Computed values

- Pb₂HfZrO₆ (I4mm, No. 107), +2% biaxial strain in the (110) plane, other dimensions held: r2SCAN E_strained − E_unstrained 10.39 meV per atom, average in-plane normal stress (+ tensile, − compressive) 5.746 GPa
- ilmenite-type ZnSnO₃, +0.5% biaxial strain in the (0001) plane: PBEsol E_strained − E_unstrained 0.560 meV per atom, average in-plane normal stress (+ tensile, − compressive) 1.752 GPa